Calculated properties

According to LAK on r2SCAN geometries, an In atom (bonded to 6 O; 3.78 Å from the defect) at interstitial H (charge -1; as a hydroxyl; nearest metals Ga at 2.4 Å, Ga at 2.5 Å, Zn at 2.8 Å, Ga at 2.9 Å and Ga at 3.1 Å) in amorphous InGaZnO4 (remark: such values missed their lab check, which had only other elements; a learned potential made the glass; metals trap two of the electrons, and in HSE06 such forms are almost never as stable as charge +1) has a ¹¹⁵In quadrupole coupling C_Q (eQV_zz/h) of 247 MHz. According to PBE0-D3(BJ), gaseous Mo(OiPr)5 has a dipole moment μ of 1.25 D, a highest occupied molecular orbital eigenvalue, ε_HOMO of -5.41 eV, a calculated HOMO-LUMO energy gap of 3.48 eV, a zero-point vibrational energy of 1290.1 kJ mol⁻¹, a standard molar entropy at 298 K of 793 J/(mol K) and a strongest IR band position (harmonic) of 999 cm-1.